crystal  case  theory  remark  oxygen K-edge XAS onset (0.25 Mb cross-section threshold) [eV]  O K-edge XAS centroid (528–548 eV) [eV]  X-ray absorption peak energy E_p (O K edge, 1st of 2 peaks) [eV]  O K-edge NEXAFS peak energy (2nd peak out of 2) [eV]
a-Ga-Zn-O (cation ratio Ga:Zn = 1:5)  O atom (neighbours Zn at 2.00 Å (which has 4 O), Zn at 2.01 Å (4 O), Zn at 2.03 Å (4 O), Zn at 2.07 Å (4 O)), defect-free, quenched sample 1, 1 eV broadening, energy scale calibrated to ZnO's measured peak  r2SCAN with half a core hole  such values missed their lab check; a learned potential made the glass  531.51  538.65  534.5  537.3